First-principles data

Tl5AsS4Cl2 in Amm2, #38
functional: r²SCAN+rVV10
abs(C_Q) for Cl: 6.65 MHz
maximum chlorine nuclear quadrupole resonance (NQR) frequency: 3.33 MHz